DFT results

Q: What does HSE06 hybrid DFT give for a silicon vacancy close to the Si(111)/Si3N4 interface (Δz = 3.7 Å into Si from interface 1, site with coordination 4 (all Si)) (remark: one site in one model; a metastable level; the defect moves or rebonds away from this site; this method missed its lab check; includes rebonding)?
A: The vertical level above valence band of Si (charge +2 to +1) is 0.18 eV, the relaxation energy after the vertical transition (charge +2 to +1) is 0.01 eV, the vertical level above valence band of Si (charge +1 to +2) is -0.37 eV, the relaxation energy after the vertical transition (charge +1 to +2) is 0.54 eV and the mass-weighted displacement ΔQ between the charge states (+2/+1) is 5.7 amu^½ Å.